{"compound": "Li5Y3", "space_group": "Amm2", "method": "GGA-PBEsol", "remark": "doubtful: the cell and its end members may not have kept one structure", "energy of mixing from Li and Y in the P63/mmc structure [meV/atom]": 183.5}